Calculations on Sc3PdPt2Ga3 in P-62m with r²SCAN yield a calculated band gap Eg of 0.0 eV.

Calculations on Cu2LaNaP2 in P-3m1 with HSE06 yield a calculated band gap Eg of 0.0 eV.